Simulation summary

Task: estimate the transition-state theory on rev-vdW-DF2//r2SCAN+rVV10 result for the reaction [C4H9S]* + Ru(EtCp)2 → EtCp* + [C4H9S]Ru(EtCp) (Ru(EtCp)2 = bis(ethylcyclopentadienyl)ruthenium) at a full inhibitor layer of butanethiol (bound by BuSH + OH* → C4H9S* + H2O; 5.7 per nm²), less one molecule per cell, on wurtzite CoO(0001) with 5.7 bridging OH per nm² (a model of cobalt's native oxide) (1.40 nm² cell, gas at 10 Pa) (remark: not checked against measurements; from a constrained structure, not a true saddle; its electronic state is in doubt; this method nearly closes the oxide's gap; with estimated vibrations).
Answer: log10 of the rate constant of the reaction from the adsorbed state in s⁻¹ (250 °C) -47.8

Q: What does ωB97M-V/SMD//B3LYP-D4 give for the seventh transition state in the aqueous oxidation of the Si-Sn bond of SiF3-SnH3 (a cluster model of SiGeSn) by HO2⁻ (3 further explicit waters, etchant at 1 mol/L, multistep oxidation; at this point: Si-O breaks)?
A: The Si-Sn Wiberg bond order (bond to the leaving group) is 0.80, the intrinsic atomic orbital charge on the central Si is 1.63 e and the intrinsic atomic orbital charge on the leaving Sn is 0.35 e.

Q: What does r2SCAN-D4/SMD//B3LYP-D4 give for Si–Si bond oxidation in SiH(SiH3)F-SiH3 (Si cluster model) by aqueous HO2⁻ (3 further explicit waters, etchant at 1 mol/L, multistep oxidation) (remark: this method missed its lab check)?
A: The Gibbs energy of the reactant complex relative to the separated reactants (25 °C) is 14.4 kJ/mol, the Gibbs energy of the first intermediate relative to the separated reactants (adduct, 25 °C) is 12.5 kJ/mol, the Gibbs energy of the second transition state relative to the separated reactants (Si-O forms and Si-O breaks, 25 °C) is 17.8 kJ/mol, the Gibbs energy of the second intermediate relative to the separated reactants (with the bond whole, 25 °C) is -1.9 kJ/mol, the Gibbs energy of the third transition state relative to the separated reactants (Si-O forms and Si-O breaks, 25 °C) is 18.6 kJ/mol and the Gibbs energy of the third intermediate relative to the separated reactants (adduct, 25 °C) is -34.0 kJ/mol.

Q: What does one-shot HSE06 on r2SCAN+rVV10 orbitals and geometries give for a vacuum-separated ZrO2 (011) slab containing 8 cation planes and constructed from the non-centrosymmetric orthorhombic structure (space group Pca2_1) (polar axis c, 1×2 cell, with 3 × (OH⁻ added on the positive face and H⁺ added on the negative face) per 76 Å² cell) (remark: this method missed its lab check; it may have no barrier to the lower form; sensitive to the arrangement of H; only metastable; the k-mesh can miss a band edge)?
A: The ionisation energy (from the bulk band edge, polarization's positive face) is 7.34 eV and the ionisation energy (from the bulk band edge, polarization's negative face) is 7.37 eV.

Task: estimate the RPBE//r2SCAN+rVV10 result for the reaction In* + 3 F* + 3 Si(CH3)3(OCH3)(g) → In vacancy + In(OCH3)3(g) + 3 SiF(CH3)3(g) at a top In atom (originally bonded to 6 F) on InF3 (01-12) (1.17 nm² cell) (remark: r2SCAN+rVV10 missed its lab check on which materials etch).
Answer: overall reaction energy per atom removed 2.65 eV

Q: What does HSE06 hybrid DFT give for the Sn_Si–H_i pair in elemental silicon (charge 0, spin 1/2, about C3v symmetry, nucleus: Si with 4 Si at 2.34 to 2.36 Å and 1 H at 2.69 Å, 3.84 Å from the atom with the most spin, mean of 3 alike) (remark: this charge is never the stable one; sensitive to the k-mesh; rough, as it's sensitive to the k-mesh; the isotropic part lacks core polarization)?
A: The isotropic ²⁹Si hyperfine coupling a is -36.0 MHz and the axial ²⁹Si hyperfine coupling b (A∥ = a + 2b) is -4.91 MHz.

Task: estimate the r2SCAN ΔSCF on r2SCAN+rVV10 geometries result for an F atom (in F5Mo; bonded to Mo, and to Rh of the surface; F-Mo 1.94 Å, F-surface Rh 2.27 Å; one of 2 alike) of the adsorbed product of the step MoF6 → MoF5* + F* on bare (111)-oriented rhodium surface (coverage 1.01 per nm²) (remark: its lab check passed, but had no case like this; the product may have lower forms).
Answer: core-level F 1s binding energy (from the Fermi level, calibrated to one measured line) 683.77 eV

Task: estimate the HSE06 on r2SCAN geometries result for an O atom (bonded to 1 In, 1 Ga and 2 Zn; 3.76 Å from the defect) at an O vacancy holding two H (charge +2; as one H on metal and a hydroxyl; the missing O was bonded to 1 In and 3 Zn; nearest metals Zn at 1.7 Å, Zn at 2.2 Å, Zn at 2.2 Å, In at 2.5 Å and Zn at 3.0 Å) in amorphous indium gallium zinc oxide with an atomic ratio of In:Ga:Zn = 2:1:3 (remark: such values missed their lab check; a learned potential made the glass).
Answer: quadrupole coupling C_Q of ¹⁷O 1.87 MHz

Q: What does scalar-relativistic ωB97M-V give for the isolated neutral Ge–Xe diatomic system (lowest electronic state found, head-on collision, by centre-of-mass energy) (remark: not checked against measurements)?
A: The distance of closest approach (at 1000 eV) is 0.665 Å and the distance of closest approach (at 3000 eV) is 0.4695 Å.

Task: estimate the rev-vdW-DF2 result for the band of the antisymmetric N-H stretch of NH2 bonded to Si (4 modes per cell) at the reacting site after the step N-H* + HfCl4 → N-HfCl3* + HCl on (101)-oriented alpha-cristobalite SiO2 with 4.9 surface NH2 sites per nm² (1.6 nm² cell) (remark: not checked against measurements; one of several forms of this termination; the product may have lower forms).
Answer: infrared intensity (per cell, field normal to the surface) 13 km/mol

Q: What does r2SCAN meta-GGA give for Mn on Ga's site in β-Ga2O3 in C2/m (on the Ga site with 6 O neighbours at a mean 2.00 Å, net spin 4 μB at charge 0 and 5 μB at charge -1) (remark: from an extrapolated curve; such values missed their lab check)?
A: The relaxation energy (charge -1, from the geometry of charge 0) is 1.12 eV and the Huang Rhys factor (charge -1, from the geometry of charge 0) is 24.

Q: What does optB88-vdW//rev-vdW-DF2 give for dissociation of adsorbed SiI2 into SiI* and I* on Si-terminated t-MoSi2(112) (tetragonal) (remark: the same calculation in rev-vdW-DF2 missed its lab check; a pose with a barely broken bond is lower)?
A: The activation barrier from the adsorbed reactant is 0.05 eV.

Q: What does PBEsol on HSE06 geometries give for the N_C–v_Si pair in 4H-carborundum (4H polytype, charge -1, spin 1, on the hexagonal site of C and the quasi-cubic site of Si, about Cs symmetry, nucleus: Si with 4 C at 1.84 to 1.90 Å, 1.84 Å from the atom with the most spin, mean of 2 alike) (remark: the isotropic part lacks core polarization)?
A: The isotropic ²⁹Si hyperfine coupling a is 8.01 MHz and the axial ²⁹Si hyperfine coupling b (A∥ = a + 2b) is -0.66 MHz.

Task: estimate the DFT (PBEsol) result for adsorbed atomic S on the (111) surface of cubic nickel in Fm-3m, No. 225 (unreconstructed, with the A step (close-packed, with a square microfacet), on the vicinal (557) surface with terraces 12.0 Å wide, one S per 7.3 Å of step, with S in the terrace's middle, in an hcp hollow, bonded to 3 Ni of the terrace).
Answer: magnetic moment of S 0.0 μB

Task: estimate the scalar-relativistic ωB97M-V result for the isolated neutral Mn–Ru diatomic system (lowest electronic state found, classical scattering by the repulsive part of the potential, by centre-of-mass energy) (remark: not checked against measurements).
Answer: momentum-transfer cross section (at 100 eV) 3.59 Å², momentum-transfer cross section (at 300 eV) 2.35 Å², momentum-transfer cross section (at 1000 eV) 1.36 Å² and momentum-transfer cross section (at 3000 eV) 0.719 Å²

Task: estimate the HSE06+rVV10 on r2SCAN+rVV10 geometries result for lone Y atom on a substrate-free pristine InSe single layer (where it lands, in a periodic sheet of 64 atoms).
Answer: highest filled level relative to the vacuum (on the atom's side) -4.68 eV and lowest empty level relative to the vacuum (on the atom's side) -3.95 eV

Task: estimate the RPBE result for a 6-atom Ir cluster on bare TiC(100) (lowest form found, unreacted with the surface) (remark: the same calculation in r2SCAN+rVV10 missed its lab check; a larger cell may hold a lower, longer shape).
Answer: binding energy per atom against isolated adatoms (positive if bound) 1.08 eV, energy per atom relative to the bulk metal 1.07 eV, binding energy per atom against free atoms (positive if bound) 5.46 eV and energy to split into adsorbed clusters of 3 and 3 atoms 1.67 eV

Q: What does r2SCAN meta-GGA give for an O atom (bonded to 2 In and 1 Zn; 3.58 Å from the defect) at interstitial H (charge -1; as a hydroxyl; nearest metals Ga at 2.3 Å, Ga at 2.8 Å, In at 2.9 Å, Zn at 2.9 Å and In at 3.3 Å) in amorphous In-Ga-Zn oxide (In:Ga:Zn = 2:2:1) (remark: not checked against measurements; a learned potential made the glass; metals trap two of the electrons, and in HSE06 such forms are almost never as stable as charge +1; includes a lasting rearrangement of the glass; without the cell's charged background, about 0.2 eV higher per unit of positive charge; with the core hole its sign may differ)?
A: The initial-state O 1s binding-energy shift (relative to its element's mean in the defect-free film) is -0.66 eV and the initial-state O 1s binding-energy shift (relative to the same atom without the defect) is -0.55 eV.

Task: estimate the CCSD(T)//PBE0-D3(BJ) result for the gas-phase reaction SiH3(NSi2H6) → SiH2 + disilazane (NSi2H6: disilylamido) (remark: not checked against measurements).
Answer: activation enthalpy at 298 K (one step) 297.5 kJ/mol

Task: estimate the RPBE//r2SCAN+rVV10 result for the reaction C4H9S* → C4H9* + S* at a full inhibitor layer of butanethiol (bound by BuSH → C4H9S* + ½ H2; 5.6 per nm²) on bare TiN(100) (1.78 nm² cell) (remark: r2SCAN+rVV10 missed its lab check on layers' densities and losses).
Answer: activation barrier 2.90 eV

Task: estimate the harmonic transition-state theory on RPBE//rev-vdW-DF2 result for the reaction Al(N(CH3)2)(CH3)2* → Al(N(CH3)2)(CH3)* + CH3* on Mo(321).
Answer: log10 of the forward rate constant in s⁻¹ (200 °C) 13.0, log10 of the forward rate constant in s⁻¹ (300 °C) 13.0, log10 of the forward rate constant in s⁻¹ (400 °C) 13.1, log10 of the backward rate constant in s⁻¹ (300 °C, per site at unit coverages) 5.7 and log10 of the reaction probability per collision from the gas (300 °C) 0.0

Q: What does ωB97X-D3(BJ) give for gaseous ZrCl3I⁻ (doublet, anion of: trichloroiodozirconium)?
A: The zero-point energy is 0.100 eV, the lowest harmonic wavenumber is 42 cm-1 and the highest harmonic wavenumber is 361 cm-1.

Q: What does binary-encounter-Bethe (BEB) theory on Hartree-Fock orbitals with an ωB97M-V threshold give for gaseous AuMe2 (name: dimethylgold) (remark: not checked against measurements; Hartree-Fock's electronic state may differ from DFT's)?
A: The total electron-impact ionization cross section at 70 eV is 12.0 Å², the total electron-impact ionization cross section at 100 eV is 11.8 Å², the total electron-impact ionization cross section at 200 eV is 9.51 Å², the total electron-impact ionization cross section at 500 eV is 5.68 Å² and the total electron-impact ionization cross section at 1000 eV is 3.47 Å².

Q: What does rev-vdW-DF2 give for MoCl3 adsorbed on Mo/N-terminated β-Mo2N(001) (remark: some starts fell apart, so it may be short-lived)?
A: The zero-point energy change on adsorption is 0.03 eV, the net Bader charge on the adsorbate is -1.03 e, the work function change on adsorption (one adsorbate per 1.08 nm²) is 0.42 eV and the highest harmonic wavenumber of the adsorbate is 326 cm-1.